According to DFT-PBE, tetragonal TaNbS8 (P422, #89) has a theoretical density of 4.623 g cm⁻³, an average distance from each atom to its closest neighbor of 2.277 Å, a cell length a of 5.549 Å, a c of 6.187 Å and an average of the 5 shortest interatomic distances from the S site of 2.626 Å.
At the PBE+D3(BJ) level, trigonal TiPtS4 (P-3m1, #164) shows a second-order elastic constant C33 of 42.97 GPa, a second-order elastic constant C44 of 25.77 GPa and a Poisson's ratio νH in the Hill approximation of 0.204.
At the DFT-PBE level, cubic Mo2Ir (Fm-3m, #225) (remark: doubtful: it includes the strain energy of another functional's geometry) shows a formation energy per atom of 0.57 eV atom⁻¹.
At the MACE-MPA-0 (machine-learned potential) level, TaSi (P63/mmc) (remark: without LO-TO splitting) shows a highest phonon wavenumber at q = 0 (without LO–TO splitting) of 437 1/cm.
According to DFT-PBE, cubic LiZn (Pm-3m, #221) has a mean density of states in a window of roughly ±0.2 eV centred on EF of 0.305 states/eV per atom and a mean carrier speed at the Fermi energy of 11.10 10⁵ m/s.
According to vdW-DF-C09, monoclinic CoCu (P2/m, #10) has a net magnetization of 0.75 μB/atom.
At the PET-OMat-S (machine-learned potential) level, cubic Cr4GeS8 (F-43m, #216) shows a bulk modulus B of 85 GPa.
At the MACE-MPA-0 (machine-learned potential) level, La3RuAl2O9 (Cmmm) (remark: without LO-TO splitting) shows a highest phonon wavenumber at q = 0 (without LO–TO splitting) of 743 1/cm.
At the rev-vdW-DF2 level, NaNiVO4 (Cmcm) shows a net magnetization of 0.28 μB/atom.
At the DFT-PBEsol level, hexagonal HfTiN2 (P-6m2, #187) (-1% (10-10) biaxial strain) shows a mean density of states in a window of roughly ±0.2 eV centred on EF of 0.638 states/eV per atom, a spin polarization near EF of 11.39 %, a highest spin moment of any atom of 0.368 μB and a mean biaxial stress (tension positive) of -6.422 GPa.
At the DFT-PBEsol level, chalcopyrite AgGaS2 shows a calculated bandgap of 0.93 eV. Experimentally, it has a band gap of 2.73 eV.
At the MACE-MPA-0 (machine-learned potential) level, orthorhombic TaWN2 (Pmm2, #25) (+1% (010) biaxial strain) shows a strain-induced change in total energy of 4.449 meV/atom and a mean biaxial stress (tension positive) of 6.813 GPa.
At the DFT-PBEsol level, hexagonal Ru2CoNi (P-6m2, #187) (in the Ru2PtNi lattice) shows a net magnetization of 0.21 μB/atom.
According to DFT-PBE, CoNiGeSi (P21) (+1.6% biaxial strain in the (001) plane) has a cell length a of 4.649 Å, a cell parameter along the b axis of 4.628 Å, a c of 4.511 Å, a theoretical density of 7.471 g cm⁻³, an average distance from each atom to its closest neighbor of 2.378 Å and a shortest Ni–neighbor distance in the first coordination shell of 2.367 Å.
According to DFT-PBEsol, hexagonal Ta2NbN3 (P-6m2, #187) has a mean density of states in a window of roughly ±0.4 eV centred on EF of 0.085 states/eV per atom and an energy difference ΔE with respect to the Imm2 arrangement having 50% dissimilar-atom pairs of 0.419 meV/atom.
At the DFT-PBE level, orthorhombic ZrTiSi2 (Pmn21, #31) (-1.6% (001) biaxial strain) shows a cell length a of 3.668 Å, a cell parameter along the b axis of 6.663 Å, a c of 5.227 Å, a theoretical density of 5.077 g cm⁻³, an average distance from each atom to its closest neighbor of 2.523 Å and a shortest Zr–neighbor distance in the first coordination shell of 2.697 Å.